DFT results

crystal  space group  functional  net magnetization [μ_B/atom]
Ir2Ga2Ge  Pbcn  DFT (r2SCAN)  0.0